{"formula": "Li3AlGa2O6", "sg": "C2/m", "case": "(100) surface, 12.6 Å film", "xc": "PBE+D3(BJ)", "remark": "doubtful: it includes the strain energy of another functional's geometry", "specific surface energy [J m⁻²]": 2.6}
{"formula": "cubic nickel hydride (NiH)", "sg": "Fm-3m", "case": "(001) surface, film thickness 9.3 Å", "xc": "DFT (PBE)", "specific surface energy [J m⁻²]": 1.3}
{"formula": "orthorhombic cobalt nickel silicide (CoNi2Si6)", "sg": "Immm", "case": "(100) surface, film thickness 7.5 Å", "xc": "MACE-MPA-0 (machine-learned potential)", "specific surface energy [J m⁻²]": 1.3}
{"formula": "Ge2SeTe", "sg": "Cm", "case": "(010) surface, 8.1 Å film", "xc": "DFT (r2SCAN)", "specific surface energy [J m⁻²]": 0.3}
{"formula": "MgZn3O4", "sg": "Cm", "case": "(010) surface, 4.9 Å film", "xc": "RPBE", "remark": "doubtful: it includes the strain energy of another functional's geometry", "specific surface energy [J m⁻²]": 1.1}
{"formula": "Cd2ZnSeTe2", "sg": "Imm2", "case": "(010) surface, 4.4 Å film", "xc": "PET-OMat-S (machine-learned potential)", "specific surface energy [J m⁻²]": 0.2}
{"formula": "SiO2", "sg": "Cc", "case": "(010) surface, 13.2 Å film", "xc": "PBE+D3(BJ)", "remark": "doubtful: it includes the strain energy of another functional's geometry", "specific surface energy [J m⁻²]": 1.8, "experiment": "SiO2 (amorphous): mean surface energy = 0.259 J/m² (296 K, surface enthalpy, dried precipitated silica gel, heat of solution calorimetry)"}
{"formula": "(111) cubic Au surface", "sg": "Fm-3m", "case": "film thickness 12.0 Å", "xc": "DFT (PBE)", "specific surface energy [J m⁻²]": 0.7, "experiment": "Au (Fm-3m): mean surface energy = 1.35 J/m² (solid-vapor interface)"}
{"formula": "trigonal sodium lithium antimonide (Na3Li3Sb2)", "sg": "P3m1", "case": "(11-20) surface, film thickness 5.1 Å", "xc": "PBE+D3", "remark": "doubtful: it includes the strain energy of another functional's geometry", "specific surface energy [J m⁻²]": 0.4}
{"formula": "(001) orthorhombic intermetallic Ru2Pt surface", "sg": "Immm", "case": "film thickness 4.1 Å", "xc": "r²SCAN+D3(BJ)-ATM", "remark": "doubtful: it includes the strain energy of another functional's geometry", "specific surface energy [J m⁻²]": 3.4}
{"formula": "(100) MnP-type PtSi surface", "case": "film thickness 5.6 Å", "xc": "optB88-vdW", "remark": "doubtful: it includes the strain energy of another functional's geometry", "specific surface energy [J m⁻²]": 1.6}
{"formula": "(100) rock-salt GeTe surface", "case": "film thickness 6.0 Å", "xc": "DFT (LDA)", "specific surface energy [J m⁻²]": 0.3}